{"compound": "TlInCl2", "space_group": "P21/m", "method": "r²SCAN+rVV10", "formation energy [eV/atom]": -1.1}
{"compound": "lithium tungsten fluoride (LiWF4)", "space_group": "P2/c", "method": "r²SCAN+U", "formation energy [eV/atom]": -2.7}